orthorhombic-I ZrO₂, (111)-oriented surface | r2SCAN | surface energy γ 1.49 J/m² [experimental value: ZrO2 (monoclinic, P21/c): mean surface energy 2.9 J/m² (surface enthalpy, hydrated surface, averaged over facets, calorimetry on nanoparticles)]
CoInSn2 in P-3m1 | r2SCAN | E_f 0.05 eV per atom
Tm₄LuOsTe₄ in #8 | r²SCAN+rVV10 (remark: 4f moments left out; the magnetic order is undecided) | largest atomic magnetic moment 0.05 μB | μ0M 0.04 T | absolute spin polarisation at the Fermi level 25 %
LiAg₃Se₂ in #164 | r²SCAN+D4 | E_f -0.37 eV per atom
W3C2 in Pnma | r2SCAN | mean atomic volume 11.6 Å³/atom
Y₂PtAs₂ in #166, (101̄7)-oriented surface | r2SCAN | surface energy γ 1.02 J/m²
Ba₅Zr₂P₃ in #123 | r2SCAN | E_f -0.65 eV per atom
LiBeTiF₇ in #198 | a learned potential, quasi-harmonic to first order, on a structure that the potential relaxed and DFT didn't | thermal expansion coefficient along the c axis at 300 K from a machine-learned potential 0.0 ppm/°C
Fe2ScMoO6 in R3 | r²SCAN+U | total magnetic moment per atom 0.00 μB/atom
Sc₃C₄ in #123 | r2SCAN | calculated band gap 0.00 eV
Fe₃H in #129 | r2SCAN | mean atomic volume 9.3 Å³/atom
Mn₅Si₃C in #193, double counting: following, bands: r2scan, kelvin: 600 | r²SCAN+DMFT at 600 K | magnetic-ion share of the DMFT DOS at the gap edge where that share is smaller (0 if gapless or if a wide band sets the gap) 0.00 %
Sc₃N in #182 | r2SCAN | shear modulus G 59 GPa | tensile modulus 146 GPa
KSiB₃ in #166 | r2SCAN | crystal density 2.56 g/cm3 | E_compound − E_competing phases 14 meV atom⁻¹ | atomization energy per atom 4.92 eV per atom
Cr₆GaGe in #200, (210)-oriented surface | r2SCAN | surface energy γ 1.64 J/m²
Ba₂BeN₂ in #12 | r2SCAN | crystal density 5.23 g/cm3 | E_compound − E_competing phases 51 meV atom⁻¹ | atomization energy per atom 4.33 eV per atom
Cs₂BaTe₂ in #72, (010)-oriented surface | r²SCAN+rVV10 | surface energy γ 0.18 J/m²
Ti₂Co₂NiCuIn₂ in #115 | r2SCAN | total magnetic moment per atom 0.35 μB/atom
InWO₃ in #26 | r2SCAN | total magnetic moment per atom 0.00 μB/atom
Mn₆Fe₁₇O₃₂ in #2 | r²SCAN+U | crystal density 4.86 g/cm3
BaAg₂O₂ in #141 | AFQMC on cohesion (against r²SCAN) | ΔE_coh (AFQMC − DFT) -0.08 eV per atom
BNO₄ in #14 | r²SCAN+rVV10 | E_f -1.15 eV per atom
Ca₂SiO₄ in #55 | r2SCAN | E_f -3.03 eV per atom [experimental value: Ca2SiO4 (monoclinic, P21/c): formation enthalpy -2255.2 kJ/mol (298 K)]
FeIn2Si in P42/mnm | r2SCAN (remark: the magnetic order is undecided) | largest atomic magnetic moment 2.36 μB | μ0M 0.34 T | absolute spin polarisation at the Fermi level 8 % | energy change from FM to the most stable non-FM ordering 0.0 meV per magnetic atom